Compound & Symmetry & Case & Method & Remark & Largest spin moment on one atom [μB] \\
\hline
IrCr$_5$ & P4/mmm, #123 & biaxial ε$_∥$ = -1.5%, (001) plane & AM05 & doubtful & 0.001 \\